{"formula": "MeNH2 adsorbed on α-quartz SiO2(0001) with 9.7 geminal silanols per nm²", "case": "coverage 0.70 per nm², intact", "xc": "ωB97M-V//r²SCAN+rVV10", "remark": "the same calculation in r2SCAN+rVV10 missed its lab check", "E_ads (negative for stable adsorption) [eV]": -0.61}
{"formula": "an O vacancy with added H near the interface of amorphous HfO2 on amorphous InGaZn4O7", "case": "1.8 Å into the amorphous InGaZn4O7 from interface 1", "xc": "HISS", "remark": "one site in one model; a lower structure may be missing; the passivant doesn't stay bonded at the defect; not checked against measurements", "energy required to remove the H atom to a free atom, with the Fermi level at the VBM of amorphous InGaZn4O7 [eV]": 5.82, "E_bind of H (isolated-atom reference, positive = stable against loss of the atom), E_F at mid-gap of amorphous InGaZn4O7 [eV]": 4.12}
{"formula": "*CH3CH2CH2CH3 → *CH3CH2CH2CH2 + *H on the Al/Ni-terminated NiAl(110) facet", "xc": "harmonic transition-state theory on RPBE//rev-vdW-DF2", "log10 of the reverse rate coefficient in s⁻¹ per surface site at 300 °C, for unit coverages of the reacting species": 9.0, "log10 of the reactive sticking coefficient at 300 °C": -18.8}
{"formula": "the gas-phase dissociative ionization e⁻ + AsH2(NHtBu) → AsH(NHtBu) + H⁺ + 2 e⁻", "xc": "r²SCAN-D4//ωB97X-D3(BJ)", "remark": "not checked against measurements", "reaction threshold energy from thermochemistry at 0 K [eV]": 16.34}
{"formula": "amorphous Si3N4 with 4.3 NH2 and 4.3 NH per nm²", "case": "reaction N-H* + Ru(tmm)(CO)3 → N-Ru(CO)3(tmm·H)* (Ru(tmm)(CO)3 = tricarbonyl(trimethylenemethane)ruthenium) at a full inhibitor layer of benzotriazole (bound by benzotriazole + NH2* → C6H4N3* + NH3; 3.4 per nm²), 1.16 nm² cell", "xc": "ωB97M-V//r²SCAN+rVV10", "remark": "not checked against measurements; its edge-sharing tetrahedra may be unusually reactive; one patch of a glass that a learned potential made; the slab has a lower form", "reaction energy from the separated reactants to the adsorbed products [eV]": 1.53}
{"formula": "amorphous In-Ga-Zn oxide (In:Ga:Zn = 1:1:2)", "case": "O vacancy holding one H (charge 0; as H on metal; the missing O was bonded to 1 In and 2 Zn; nearest metals Zn at 1.8 Å, Zn at 2.2 Å, Zn at 2.8 Å, In at 3.0 Å and Zn at 3.3 Å)", "xc": "r2SCAN", "remark": "not checked against measurements; a learned potential made the glass; it may ionize in a larger cell; this form is never the stable one in HSE06", "standard deviation σ of the entire In, Ga and H hyperfine pattern in ESR [mT]": 277.8, "overall ESR hyperfine broadening from In, Ga and H nuclei (standard deviation σ, single dominant nucleus excluded) [mT]": 109.0, "effective fraction of the ~160-atom cell over which the spin is delocalised (participation ratio)": 0.060}
{"formula": "cubic titanium nitride (TiN)", "sg": "Fm-3m", "case": "brittle cleavage parallel to the (110) crystallographic plane, cleaved between atomic layers 1.50 Å apart, each surface terminated by both Ti and N", "xc": "r2SCAN", "remark": "r2SCAN probably overstates the clean faces' magnetism", "rigid decohesion energy at an opening of 0.15 Å [J/m2]": 0.219, "rigid decohesion energy at an opening of 0.3 Å [J/m2]": 0.738, "rigid decohesion energy at an opening of 0.45 Å [J/m2]": 1.400, "rigid decohesion energy at an opening of 0.54 Å [J/m2]": 1.822, "rigid decohesion energy at an opening of 0.6 Å [J/m2]": 2.104, "rigid decohesion energy at an opening of 0.8 Å [J/m2]": 3.010}
{"formula": "clean (110) surface of molybdenum", "case": "reaction Mo(cht)(CO)3 → Mo(cht)(CO)2* + CO* (Mo(cht)(CO)3 = tricarbonyl(cycloheptatriene)molybdenum) at a full inhibitor layer of aniline (bound by aniline → C6H6N* + ½ H2; 2.6 per nm²), less one molecule per cell,, 1.54 nm² supercell, gas pressure 10 Pa", "xc": "transition-state theory on rev-vdW-DF2//r²SCAN+rVV10", "remark": "not checked against measurements; a spectator ligand has slipped on or left its metal; an unconfirmed saddle; the product can fall back, so it assumes a further step that takes 1 s; with estimated vibrations", "log10(net TOF / s⁻¹) at 150 °C, without competing reactions": -12.2, "log10(net TOF / s⁻¹) at 250 °C, without competing reactions": -9.7, "log10(net TOF / s⁻¹) at 350 °C, without competing reactions": -8.1}
{"formula": "interstitial H in amorphous In-Ga-Zn oxide (In:Ga:Zn = 1:3:2)", "case": "mean over samples", "xc": "r²SCAN + transition-state theory", "remark": "a learned potential made the glass; the activation energy is too high, to judge by measurements", "log10 D (cm²/s) at 100 °C, q = +1": -18.7, "log10 D (cm²/s) at 200 °C, q = +1": -15.0, "log10 D (cm²/s) at 300 °C, q = +1": -12.6, "log10 D (cm²/s) at 400 °C, q = +1": -10.9}
{"formula": "one N atom replacing one O atom in amorphous In-Ga oxide (In:Ga atomic ratio 1:5)", "case": "on a threefold O site with Ga neighbors at 1.84, 1.84 and 1.92 Å in the pristine host, Fermi energy at the conduction band edge, with respect to ½N2 and ½O2", "xc": "HISS", "remark": "a learned potential made the glass; not checked against measurements, and a related check on crystals missed; one site in one model", "formation energy of the defect in the -1 charge state [eV]": 2.78}
{"formula": "gas-phase SbFCl fragmenting into SbF and atomic chlorine", "xc": "r²SCAN-D4//ωB97X-D3(BJ)", "remark": "not checked against measurements", "bond dissociation energy at 0 K [eV]": 3.40}
{"formula": "fluorinated wurtzite ZnO(10-10), with 11.9 F per nm²", "xc": "PBEsol ΔSCF on r²SCAN+rVV10 geometries", "remark": "its lab check passed, but had no case like this; the surface is metastable, as it has a lower form; its calibration, in a metal, may not carry over", "interior Zn 2p3/2 BE (depth ≈ 6 Å, vs. E_vac, one-point calibration to experiment) [eV]": 1027.70}